Computed values

## a-SiO$_2$ slab with 4.1 surface OH per nm², tetrakis(tert-butoxo)hafnium adsorbed on a full inhibitor layer of (dimethylamino)trimethylsilane (bound by SiMe3(NMe2) + H* → SiC3H9* + C2H7N; 2.8 per nm²), less one molecule per cell,, supercell area 1.45 nm², p$_{gas}$ = 10 Pa
transition-state theory on r²SCAN+rVV10 results
remark: not checked against measurements; one patch of a glass that a learned potential made; the slab has a lower form; with estimated vibrations
log10 θ$_{mol}$,eq (fractional, non-reactive) at 250 °C: -8.7